DFT results

GGA-PBEsol run on La2YScO6 in Pm finished: lattice constant a = 5.947 Å, lattice constant b = 3.898 Å, lattice constant c = 6.238 Å
HSE06 hybrid DFT run on LiScIrSb in F-43m, Na substituting for Li, 6.25% Na finished: lattice constant a = 6.403 Å, mean distance from the doped site to its 8 nearest neighbours = 2.808 Å, change in volume per atom = 0.539 %
r2SCAN meta-GGA run on Ti3Ni2Au3 in P-62m, point defect Hg_Au, 1 in 9 finished: lattice constant a = 6.790 Å, lattice constant c = 3.065 Å, mean distance from the doped site to its 12 nearest neighbours = 2.883 Å, change in volume per atom = 0.815 %
r2SCAN meta-GGA run on RbNa2AuO2 in Pnnm, point defect Pb_Na, 1 in 16 finished: lattice constant a = 5.655 Å, lattice constant b = 10.15 Å, lattice constant c = 4.016 Å, mean distance from the doped site to its 3 nearest neighbours = 2.436 Å, change in volume per atom = 2.281 %
r2SCAN meta-GGA run on CsHg2GaTe4 in I222 finished: lattice constant a = 7.210 Å, lattice constant b = 9.120 Å, lattice constant c = 9.762 Å
r2SCAN meta-GGA run on In2AlPSb2 in P3m1 finished: lattice constant a = 4.385 Å, lattice constant c = 21.62 Å
GGA-PBEsol run on Hf2GeSiO8 in Cmm2, point defect Nb_Hf (site 1 of 2), 1 in 8 finished: lattice constant a = 6.411 Å, lattice constant b = 6.460 Å, lattice constant c = 6.059 Å, mean distance from the doped site to its 6 nearest neighbours = 2.026 Å, change in volume per atom = -0.335 %
GGA-PBEsol run on Co in Fm-3m finished: lattice constant a = 3.470 Å [lab value: a = 3.537 Å (alpha, fcc)]
r2SCAN meta-GGA run on LiNbO3-type ZnTiO3 in R3c, point defect Ge_Zn, 1 in 8 finished: lattice constant a = 5.135 Å, lattice constant c = 13.70 Å, mean distance from the doped site to its 6 nearest neighbours = 2.215 Å, change in volume per atom = 1.252 %
r2SCAN meta-GGA run on Pb4S3Te in Amm2 finished: lattice constant a = 4.318 Å, lattice constant b = 12.25 Å, lattice constant c = 8.762 Å
r2SCAN meta-GGA run on Al3B2P5 in R3m, Cd substituting for Al (site 2 of 3), 1 in 9 finished: lattice constant a = 3.594 Å, lattice constant c = 45.86 Å, mean distance from the doped site to its 4 nearest neighbours = 2.447 Å, change in volume per atom = 0.896 %
r2SCAN meta-GGA run on Mo5CrC6 in Imm2 finished: lattice constant a = 2.887 Å, lattice constant b = 16.70 Å, lattice constant c = 4.990 Å
r2SCAN meta-GGA run on TiVPt6 in P4/mmm finished: lattice constant a = 3.916 Å, lattice constant c = 7.830 Å, density = 17.56 g/cm³, mean distance to the nearest neighbour = 2.764 Å, mean distance from V to its 12 nearest neighbours = 2.772 Å
r2SCAN meta-GGA run on Ba3Ca in C2/m, point defect Sr_Ca, 1 in 8 finished: lattice constant a = 8.794 Å, lattice constant b = 8.800 Å, lattice constant c = 13.34 Å, mean distance from the doped site to its 12 nearest neighbours = 4.473 Å, change in volume per atom = 0.788 %
r2SCAN meta-GGA run on Ni3Si in Pm-3m, point defect Cd_Si, 1 in 8 finished: lattice constant a = 3.493 Å, mean distance from the doped site to its 12 nearest neighbours = 2.563 Å, change in volume per atom = 2.500 %
r2SCAN meta-GGA run on Ag4Cu3Al in P3m1 finished: lattice constant a = 2.806 Å, lattice constant c = 17.64 Å
r2SCAN+D3(BJ) run on Bi2S2Te in R3m, point defect Sb_Bi (next to 3 S and 3 Te), 1 in 14 finished: lattice constant a = 4.128 Å, lattice constant c = 29.12 Å, mean distance from the doped site to its 6 nearest neighbours = 2.987 Å, change in volume per atom = -0.407 %
r2SCAN meta-GGA run on TiSi4C5 in Cm, point defect P_C (site 3 of 5), 6.67% P finished: lattice constant a = 10.56 Å, lattice constant b = 3.155 Å, lattice constant c = 7.814 Å, mean distance from the doped site to its 4 nearest neighbours = 2.200 Å, change in volume per atom = 3.853 %
r2SCAN meta-GGA run on Hf3Zr4N7 in R3 finished: lattice constant a = 8.530 Å, lattice constant c = 7.910 Å
r2SCAN meta-GGA run on ZnTe in P6422, W substituting for Zn, 1 in 12 finished: lattice constant a = 4.287 Å, lattice constant c = 9.798 Å, mean distance from the doped site to its 4 nearest neighbours = 2.767 Å, change in volume per atom = 0.738 %
HSE06 hybrid DFT run on CsTiSeS2 in P-1 finished: lattice constant a = 6.312 Å, lattice constant b = 7.722 Å, lattice constant c = 8.046 Å, density = 3.352 g/cm³, mean distance to the nearest neighbour = 2.561 Å, shortest distance between two atoms = 2.275 Å
r2SCAN+rVV10 run on TiMoSeTe3 in P3m1 finished: lattice constant a = 3.570 Å, lattice constant c = 27.65 Å
GGA-PBEsol run on Zr3Ge2SiN8 in Imm2, point defect Bi_Zr (6-fold site), 1 in 6 finished: lattice constant a = 5.926 Å, lattice constant b = 6.279 Å, lattice constant c = 9.143 Å, mean distance from the doped site to its 6 nearest neighbours = 2.334 Å, change in volume per atom = 2.617 %
GGA-PBEsol run on Ti2Co7, thin film exposing the (001) face, about 12 Å thick finished: lattice constant a = 4.385 Å, lattice constant b = 8.113 Å, mean distance to the nearest neighbour = 2.345 Å, height between the outermost atoms = 9.790 Å